DFT results

Formula; System; Functional; Remark; Migration barrier of the Al_Cu–V_Cu complex in the [1̄01] direction [eV]; Migration barrier of the Al_Cu–V_Cu complex in the [12̄1] direction [eV]
Al diffusion along the coincidence interface of Cu(111) with Al-terminated wurtzite AlN(0001); near-coincidence 13:9 cell, rotated through 13.9°, AlN layer under -2.2% and -2.2% in-plane strain; RPBE; "the same calculation in r2SCAN missed its lab check; an idealized interface"; 0.65; 0.65